According to PBEsol, Sc₂Sr₂Si₂PN₅ (P1, #1) (remark: doubtful) has a hole mass (harmonic mean over directions) of 1.533 m_e.